DD-RSH-CAM run on α-gallium mononitride, Pd-on-Ga substitution finished: distance from the Pd atom to its nearest neighbour, N (charge -1) = 2.12 Å, displacement of the Pd atom from the lattice site (charge -1) = 0.14 Å, distance from the Pd atom to its nearest neighbour, N (charge -2) = 2.15 Å, displacement of the Pd atom from the lattice site (charge -2) = 0.33 Å